crystal	symmetry	system	method	remark	result
Ge3C	R3m	-	DFT-PBE	-	lowest optical phonon at the zone centre (negative if imaginary) 80.78 cm⁻¹
HfTe2	P63/mmc, no. 194	-	rev-vdW-DF2	-	lowest optical phonon at the zone centre (negative if imaginary) 17.33 cm⁻¹
GeSiCSn	R3m, no. 160	-	optB86b-vdW	doubtful: it includes the strain energy of another functional's geometry	formation energy 0.2 eV/atom
NiPd2PtGe4	Pm, no. 6	-0.5% axial strain in the [100] direction	DFT-PBE	-	longest distance from Pt to its first shell of neighbours 3.007 Å; mean transverse strain 0.196 %
SnMg	Fm-3m	-	DFT (r2SCAN)	without LO-TO splitting	highest zone-center phonon frequency 207 cm-1
ordered PbZr0.5Ti0.5O3	I4/m, no. 87	biaxially strained by +1.6% in the (001) plane	DFT-PBEsol	-	energy relative to the unstrained cell 5.452 meV/atom; mean in-plane stress, positive in tension 4.424 GPa
SnIn2AgAu4	Pmm2, no. 25	-1.5% axial strain in the [100] direction	DFT-PBEsol	-	volume 20 Å³/atom
ScSi2TaO8	I-4m2, no. 119	-	DFT-PBEsol	doubtful: it includes the strain energy of another functional's geometry	formation energy -3.1 eV/atom
TlF	Fm-3m, no. 225	-	r²SCAN+rVV10	-	mean electron effective mass 0.27 m_e
InCuAgPt	Pmmm, no. 47	-	PET-OMat-S (machine-learned potential)	-	formation energy -0.2 eV/atom
ordered Cd3As1.5P0.5	R-3m, no. 166	-	MACE-MPA-0 (machine-learned potential)	-	elastic constant C44 14.33 GPa
SrCu2Sb2	P-3m1	-	DFT (r2SCAN)	-	formation energy -0.4 eV/atom
Hf6C5N	P-3m1	-	SevenNet-0 (machine-learned potential)	-	shear modulus (Hill average) 140.4 GPa; Young's modulus (Hill average) 355.5 GPa; elastic constant C11 431.9 GPa; elastic constant C12 153.2 GPa; elastic constant C13 174.3 GPa; elastic constant C33 411.9 GPa
Ga2AlAs3	P3m1	-	MACE-MPA-0+D3(BJ) (machine-learned potential)	-	volume 23 Å³/atom
Cd2AgAu	Fm-3m, no. 225	-	DFT-PBE	-	density of states within about 0.2 eV of the Fermi level 0.259 states/eV per atom; mean Fermi velocity 14.28 10⁵ m/s; Drude plasma energy (mean over directions) 8.521 eV; resistivity times mean free path, ρλ (mean over directions) 9.734 10⁻¹⁶ Ω m²
AgSe	F-43m, no. 216	-	DFT-PBEsol	without LO-TO splitting	highest zone-center phonon frequency 164 cm-1
elpasolite GaKCs2F6	-	-	hybrid DFT (HSE06)	-	calculated smallest direct gap 8.168 eV
MgZnO2	I41/amd	-0.5% uniaxial strain along [100]	PBEsol+D3	-	energy relative to the unstrained cell 0.091 meV/atom; uniaxial stress, positive in tension -1.462 GPa
AlRuLa2O6	R-3, no. 148	-1% axial strain in the [0001] direction	SevenNet-l3i5 (machine-learned potential)	-	volume 12 Å³/atom
ScBAs2	Cm, no. 8	biaxially strained by -1.5% in the (001) plane	DFT-PBE	-	longest distance from Sc to its first shell of neighbours 3.395 Å
δ-CsPbI3	Pnma	+2.4% shear strain between [001] and [010]	SevenNet-l3i5 (machine-learned potential)	-	energy relative to the unstrained cell 0.345 meV/atom; shear stress 0.095 GPa
CaMg4Mn	P-6m2	-	MACE-MPA-0 (machine-learned potential)	-	shear modulus (Hill average) 9.74 GPa; Young's modulus (Hill average) 26.37 GPa; elastic constant C11 52.65 GPa; elastic constant C12 29.95 GPa; elastic constant C13 16.17 GPa; elastic constant C33 44.80 GPa
Bi4GaCdSr2	I-4m2, no. 119	-	PET-OMAD-S (machine-learned potential)	without LO-TO splitting	highest zone-center phonon frequency 140 cm-1
LiInTe2	P3m1	-	DFT-PBEsol	-	bulk modulus 24 GPa
wurtzite BP	P63mc, no. 186	biaxially strained by +1% in the (0001) plane	DFT (r2SCAN)	-	lowest optical phonon at the zone centre (negative if imaginary) 223.2 cm⁻¹
GaB3N3As	Pmm2	-	PBE+D3(BJ)	-	volume 12 Å³/atom
AlCuAgPt	Pmmm, no. 47	+0.5% axial strain in the [010] direction	DFT (r2SCAN)	-	longest distance from Cu to its first shell of neighbours 2.853 Å; mean transverse strain -0.225 %
Zn2MgO3	C2/m, no. 12	+1.6% axial strain in the [100] direction	rigid-ion Morse (force field)	-	volume 9 Å³/atom
MoMgO4	Cmcm, no. 63	-	PBEsol+U	-	hole mass (harmonic mean over directions) 1.401 m_e
SnPb6Se7	I4/mmm, no. 139	-	DFT-PBE	-	lowest optical phonon at the zone centre (negative if imaginary) -51.00 cm⁻¹
Al2Ta5C3	R-3m, no. 166	P = 16 GPa	DFT-PBE	-	calculated band gap 0.0 eV
ReWTa2S8	Pmm2, no. 25	biaxially strained by -1% in the (010) plane	PBE+D3(BJ)	-	volume 18 Å³/atom